Calculated properties

We ran r2SCAN and r2SCAN+rVV10 on Bi2SnSe4 in R-3m and found that its wavenumber of the highest-lying longitudinal polar phonon is 175 1/cm.